When an In atom (neighbours O at 2.08, 2.10, 2.13, 2.19 and 2.31 Å; nearest metal Ga at 3.03 Å; 5.51 Å from the defect) at an O vacancy holding one H (charge 0; as H on metal; the missing O was bonded to 1 In and 2 Ga; nearest metals Ga at 1.8 Å, Ga at 2.0 Å, In at 2.5 Å, In at 2.6 Å and Ga at 3.5 Å) in amorphous In-Ga-Zn-O (In:Ga:Zn = 2:3:1) is calculated with r2SCAN (remark: not checked against measurements; a learned potential made the glass; it may ionize in a larger cell; this method's Ga and In couplings were 30 to 70% too small in two measured radicals; the isotropic part lacks core polarization; this form is never the stable one in HSE06), the A_iso(¹¹⁵In) is 356 MHz, the ¹¹⁵In hyperfine coupling tensor principal component (smallest in magnitude) is 354 MHz, the intermediate-magnitude principal value of the ¹¹⁵In hyperfine tensor is 354 MHz and the principal value of A(¹¹⁵In) with the largest magnitude is 360 MHz.
We ran HSE06 (partly with r2SCAN force constants) + T-matrix on interstitial H in wurtzite GaN (space group P63mc) (charge +1) (remark: not checked against measurements; the defect's scattering is probably a little low; a charged defect's resonance can depend on the cell's size; rough, as an atom is too loosely held to be harmonic) and found that its first (lowest) phonon-scattering resonance frequency, from phase shifts, whether sharp or broad is 2.7 THz.
We ran transition-state theory on RPBE//r2SCAN+rVV10 on the reaction H* + H* → H2(g) (recombinative desorption) at an adatom and the nearest rest atom (Ge-H and Sn-H) on otherwise clean Ge(111)-2×2 with adatoms (1.66 nm² cell) (remark: r2SCAN+rVV10 missed its lab check on barriers) and found that its base-10 logarithm of the barrier-crossing rate constant in s⁻¹ at 300 °C is 4.5, its base-10 logarithm of the barrier-crossing rate constant in s⁻¹ at 400 °C is 5.8 and its base-10 logarithm of the barrier-crossing rate constant in s⁻¹ at 500 °C is 6.7.
When a carbon–hafnium defect pair (C_Si–Hf_Si) in β-silicon nitride (total magnetic moment 1 μB for q = +1 and 0 μB for q = 0, metastable configuration at q = 0) is calculated with HSE06 (remark: such energies were too low in their lab check), the vertical emission energy for radiative capture of an electron by the defect in charge state +1 is 3.73 eV, the optical ionization energy (vertical) for electron detrapping from charge 0 is 5.63 eV, the vertical transition energy for radiative hole capture, initial charge state 0 is 0.13 eV and the E_opt (vertical), hole photoionization to the valence band from charge +1 is 2.04 eV.
We ran HSE06 ΔSCF on r2SCAN+rVV10 geometries on an F atom (bonded to Hf of the surface) of reacted CF2 (split into CF (on Hf and O) and F (on Hf)) on pristine (1̄11) facet of m-HfO₂ (θ = 0.76 nm⁻²) (remark: its lab check passed, but had no case like this; other products may be lower) and found that its F 1s core-level binding energy (CLBE, from the surface's pre-adsorption vacuum level, aligned to one measured peak) is 688.86 eV.
We ran PBEsol on HSE06 geometries on a manganese dopant on a zirconium site (Mn_Zr) in m-zirconium dioxide (charge +2, spin 1/2, about C1 symmetry, nucleus: O with 3 Zr at 2.16 to 2.23 Å, 2.96 Å from the atom with the most spin) (remark: the ground state is unsure; may be spin-contaminated) and found that its ¹⁷O Fermi contact term is 24.4 MHz, its anisotropic part b of the ¹⁷O hyperfine interaction (A∥ = a_iso + 2b) is 82.5 MHz, its ¹⁷O quadrupolar coupling constant CQ is -7.76 MHz and its spin density integrated over the atom's Voronoi cell is -0.550 electrons.
We ran a mean-field microkinetic model on RPBE//rev-vdW-DF2 (worse than guessing on published processes) on thermal ALD of Rh on Rh(111) using Rh(Me-amd)(CO)₂ and H₂O (doses: 10 Pa for 2 s then 100 Pa for 10 s, with 5 s purges, Me-amd: N,N'-dimethylacetamidinate) (remark: this model missed its lab check; the model has no sink for the precursor's carbon, so any that stays limits growth; no sign that the precursor is stable; the window has gaps; near this end, growth that counts as self-limited may still rise with the dose) and found that its ALD window upper limit (scan range 50–400 °C) is 375 °C.
When interstitial B in MoSi2 (space group I4/mmm) is calculated with PBEsol (remark: not checked against measurements; may not be converged with the cell's size), the defect formation energy relative to the lowest-energy B site at the Si-rich limit where a native defect becomes spontaneous is 0.51 eV.
We ran PBEsol on Cl migration by the interstitial mechanism in α-quartz GeO2 (space group P3121) (path: the lowest for long-range travel along one line, charge -1) (remark: a rival form or path lies close; not checked against measurements) and found that its pressure derivative of the migration barrier, dE_m/dP is 1.7 Å^3, its slope of migration energy vs. tensile biaxial strain in the (001) plane is -7 meV/%, its minimum strain derivative of the migration barrier over orientations, uniaxial stress along [100] (tensile strain positive) is -33 meV/% and its (∂Em/∂ε)_max over orientations, uniaxial stress along [100], tension positive is 20 meV/%.
We ran rev-vdW-DF2 on CH₃C(CH₃)NCH(ads) on NiAl(100) with Al termination and found that its nearest-neighbour C_ads–Al_surf distance is 2.03 Å, its nearest-neighbour N_ads–Al_surf distance is 2.04 Å, its maximum C–N bond distance in the adsorbate is 1.45 Å and its max. C-C bond length (adsorbate) is 1.50 Å.
When AlH(CH₃)I* → AlH(CH₃)* + I* on η2-CuAl(001) (Al/Cu-terminated, axis convention b < c < a) is calculated with harmonic transition-state theory on r2SCAN+rVV10//rev-vdW-DF2 (remark: the same calculation in rev-vdW-DF2 missed its lab check on barriers), the 200 °C forward rate constant, log10(k/s⁻¹) is 9.2, the 300 °C forward rate constant, log10(k/s⁻¹) is 9.9, the 400 °C forward rate constant, log10(k/s⁻¹) is 10.3, the lg(k_rev/s⁻¹) at 300 °C, site-normalised, unit coverages is 9.6 and the log10 of the reactive uptake coefficient per gas-surface collision at T = 300 °C is 0.0.
When the gas-phase silylation SiH2I2 + Si2Cl6 → SiHI2SiCl3 + SiHCl3 is calculated with ωB97X-D3(BJ), the ΔS‡ (298 K, 1 bar, singlet path, vs. separated reactants) is -191.0 J/(mol K) and the zero-point energy correction to the activation enthalpy from separated reactants (singlet pathway) is 3.0 kJ/mol.
We ran r2SCAN+rVV10 on the etch step (*O)SiF3 + H(g) → *OH + SiF3(g) (H• breaking the last Si-O back bond, from the O side; once the site has reacted with 1 HF) on (0001) face of alpha-quartz SiO₂ bearing 9.7 geminal silanols per square nanometer (1.44 nm² supercell) and found that its pre-reaction highest occupied energy level of the slab with respect to vacuum is -8.18 eV, its vacuum-referenced lowest unoccupied eigenvalue of the slab prior to the step is -1.92 eV, its top of the slab's occupied states relative to vacuum at the end of the step, with any evolved gas removed is -8.14 eV and its slab LUMO energy vs. vacuum after reaction, with any gas-phase product removed is -1.88 eV.
When the reaction Sn-O + H2O → Sn-OH + H-O of one molecule with one Sn-O bond in amorphous SnO2 (at one 2.04 Å bond picked as typical, with the attacked Sn bonded to 7 O, and the leaving O to 3 Sn at angles of 109° and 133° to the bond, in the product) is calculated with r2SCAN+rVV10 (remark: a learned potential made the glass; other bonds change too), the partial charge of the attacked tin from Bader analysis is 2.56 e, the AIM charge on the departing oxygen atom is -1.25 e, the AIM charge on the oxygen atom from the reactant molecule is -1.30 e and the q_Bader(transferred H) is 0.60 e.
When Ni(CH₂CHCH₂)₂* → Ni(CH₂CHCH₂)(CH₂CCH₂)* + H* on the Ni-terminated δ-Ni₂Si(100) surface (b < a < c setting) with 5.7 Cl/nm² preadsorbed (1.05 nm² surface supercell) is calculated with r2SCAN+rVV10//rev-vdW-DF2 (remark: the same calculation in rev-vdW-DF2 missed its lab check on clean surfaces' barriers; the layer rearranges into a higher form than its reference, and a lower one may exist; DFT didn't follow the whole path; it binds differently on the clean surface), the difference in gas-referenced transition-state energy between the covered and clean surfaces (covered − clean) is 1.53 eV.
When wurtzite-type Zn₀.₆₇Mg₀.₃₃O substituted with sodium on 8.33% of the cation sites and compensating oxygen vacancies on 4.17% of the oxygen sites (zero stress, one Zn₂₈Mg₁₆Na₄O₄₆ SQS supercell, coherent switching path through the planar layered-hexagonal structure) is calculated with PBEsol (remark: not checked against measurements), the transition-state energy for polarization switching, relative to the initial polar state is 53.4 meV per formula unit, the E_reversed − E_initial (dopants fixed in place) is 12.0 meV per formula unit and the spontaneous polarization Ps (half the switched charge along c) is 73.0 μC/cm².
When the band of the Si-C stretch of CH2 bonded to C and Si (one mode per cell) at the reacting site after the step Si-H* + Si(nPr)Cl3 → Si-Si(nPr)Cl2* + HCl on H-passivated Si(100)-2×1 surface made up of H–Si–Si–H dimers (1.2 nm² supercell) is calculated with PBEsol (remark: the product may have lower forms), the mean length of the bonds involved in the stretch is 1.867 Å.
When the gas-phase ligand-exchange reaction InH(CH₃)₂ + SiH₄ → InH₂(CH₃) + SiH₃CH₃ is calculated with ωB97M-V//ωB97X-D3(BJ) (remark: not checked against measurements), the activation enthalpy at 298 K relative to the separated reactants on the singlet surface is 124.3 kJ/mol.
We ran HSE06 on Zn on Al's site next to interstitial H in α-Al2O3 (space group R-3c) (charge +2, spin 1, about C1 symmetry, nucleus: Zn with 3 O at 1.86 to 1.89 Å, part of the defect, 3.12 Å from the atom with the most spin) (remark: the isotropic part lacks core polarization) and found that its ⁶⁷Zn principal hyperfine coupling constant (smallest in magnitude) is 0.07 MHz, its ⁶⁷Zn HFC tensor eigenvalue of intermediate magnitude is -0.18 MHz and its principal component of A(⁶⁷Zn) with the largest absolute value is -0.25 MHz.
When antipolar orthorhombic (Pbca) HfO2 with N on 3.12% of the anion sites and compensating vacancies on 1.56% of the O sites (clamped to the polar phase's (111) plane at 0% biaxial strain, in its own lowest orientation, Hf32O61N2 cell) is calculated with HSE06 on r2SCAN+rVV10 geometries (remark: not checked against measurements), the energy above the polar Pca2_1 film is -11.1 meV per formula unit.
We ran r2SCAN + one-dimensional multiphonon theory with HSE06 coupling on a vacancy–hydrogen defect pair (Vac_As–Hᵢ) in GaAs (gallium arsenide) (net magnetization 1 μB (q = +1), 0 μB (q = 0)) (remark: one charge is never the lowest (negative U); one vibration describes it poorly; from an extrapolated curve; such values missed their lab check badly, and real capture can be far faster) and found that its σp(T = 300 K) for direct multiphonon capture of a hole at a defect of charge 0 is 4.2e-17 cm².
When the Ti–O scission reaction between HCl and a water-solvated titanium silicate cluster (Ti(OH)₃-OSi(OH)₃) (with 3 extra waters treated explicitly, 1 mol L⁻¹ preassembled etchant, metal first coordinates the incoming group) is calculated with LC-ωPBE-D3(BJ)/SMD//B3LYP-D4 (remark: this method missed its lab check; includes the metal's uptake of water; the metal may hold too few waters; forms with a further bridge, which can be much lower, were left out), the Gibbs free energy of association of the separated reactants into the reactant complex at 25 °C is -29.3 kJ/mol, the ΔG of TS2 vs. separated reactants (H transfer, 25 °C) is 2.3 kJ/mol, the ΔG of the second intermediate vs. separated reactants (bond intact, new ligand other than H2O on the metal, 25 °C) is -5.8 kJ/mol and the free energy of the product complex with respect to the isolated reactants at 25 °C is -8.2 kJ/mol.
When the reaction Ge-Se + HF → Ge-F + H-Se of one molecule with one Ge-Se bond in a-GeSe₂ (one typical bond, r = 2.37 Å, θ(Ge–Se–Ge) = 98°, nearest neighbors of attacked Ge: 4 Se, of leaving Se: 2 Ge) is calculated with r2SCAN+rVV10 (remark: this method missed its lab check on reaction energies; a learned potential made the glass), the energy of reaction from the separated gas molecule and glass, negative when energetically favored is 0.15 eV.
When a single Sn adatom on the Pd(111) surface is calculated with transition-state theory on PBEsol (remark: the same calculation in r2SCAN+rVV10 missed its lab check on barriers; only a scale, as the barrier is under 3 kT), the site-to-site jump frequency per path along the easiest direction at 400 °C is 1.7e+11 s⁻¹.
When a Si dangling bond (backed by three Si, a centre of the Pb family) near the interface of SiO₂/Si₀.₇₅Ge₀.₂₅(110) interface with the Si₀.₇₅Ge₀.₂₅ strained to Si (0.9 Å into the Si0.75Ge0.25 from interface 1, total charge 0, reaction: Si-H + HF → Si-F + H2) is calculated with RPBE (remark: one path at one site in one model; not checked against measurements), the activation barrier in the forward direction is 1.57 eV, the energy of the transition state relative to the final state is 2.04 eV and the reaction energy ΔEr (EFS − EIS) is -0.47 eV.
When Pb-doped BaTiO₃ perovskite (6 Pb replacing Ba per 8 f.u.) (one SQS supercell relaxed to zero stress, P4mm symmetry) is calculated with r2SCAN+rVV10 (remark: not checked against measurements), the effective CN of Ba atoms is 11.6, the maximum Ba displacement from the ideal position is 0.18 Å, the avg. bond distance for Ti is 1.924 Å, the shortest nearest-neighbour bond length at Ti sites is 1.780 Å, the effective CN of Ti atoms is 4.9 and the maximum Ti displacement from the ideal position is 0.29 Å.
We ran LAK on r2SCAN geometries on a Zn atom (bonded to 3 O and 1 H; to 4 O without the defect; 1.68 Å from the defect) at interstitial H (charge -1; as H on metal; nearest metals Zn at 1.7 Å, Zn at 1.7 Å, Zn at 2.6 Å, In at 2.6 Å and In at 3.3 Å) in non-crystalline In-Zn oxide of metal composition In:Zn = 1:5 (remark: such values missed their lab check; a learned potential made the glass; usually not the lowest form at this charge) and found that its ⁶⁷Zn C_Q is 10.4 MHz.
We ran r2SCAN on Sb-doped 4H-SiC (P6₃mc, 0.781% of C sites substituted, 3.8×10²⁰ cm⁻³) (neutral dopants repeated periodically, hexagonal (h) site with 4 Si neighbors, r2SCAN lattice constants of the undoped host, site symmetry 3m) (remark: not checked against measurements; another form is close in energy, and other methods may prefer it) and found that its c-axis lattice strain upon cell relaxation is 0.307 %, its lattice strain perpendicular to the c axis upon cell relaxation is 0.281 %, its Δa/a per unit doping concentration is 7.67 Å^3 and its computed bandgap shift caused solely by the dopants' lattice strain is -0.001 eV.
When the gas-phase ligand-exchange reaction Hf(CH₃O)(CH₃)₃ + Al(CH₃)₃ → Hf(CH₃)₄ + Al(CH₃O)(CH₃)₂ is calculated with CCSD(T)//ωB97X-D3(BJ) (remark: not checked against measurements), the H(products) − H(reactants) at 298 K is 57.2 kJ/mol.
We ran HISS on O-deficient site (V_O) with added S close to the a-HfO₂/a-InGaZnO₄ interface (z = 0.8 Å into amorphous InGaZnO₄, with z = 0 at interface 1) (remark: one site in one model; the passivant doesn't stay bonded at the defect; includes a wider rearrangement of the stack; an unsure charge correction; the same calculation in HSE06 missed its lab check) and found that its +6/+4 CTL referenced to the VBM of amorphous InGaZnO₄ is 2.41 eV.
When Ni on Ti's site in anatase TiO2 (space group I41/amd) (charge +2, spin 1, about C2 symmetry, nucleus: Ni with 6 O at 1.84 to 1.86 Å, part of the defect, 1.84 Å from the atom with the most spin) is calculated with PBEsol on HSE06 geometries (remark: a lower, rearranged state exists), the spin density integrated over the atom's Voronoi cell is 0.237 electrons.
We ran RPBE on As substituting for Si at the coincidence interface of tetragonal MoSi₂(110) with N-terminated TiN(111) (0.71 nm² of interface per solute atom, surface cell ratio 4:9, relative rotation 0.1°, residual TiN strain 0.9% / 0.6%) (remark: not checked against measurements; an idealized interface, with no sites tried inside the TiN) and found that its segregation energy at the most stable site, relative to a substitutional site in bulk MoSi₂ (negative = favorable segregation) is -0.91 eV.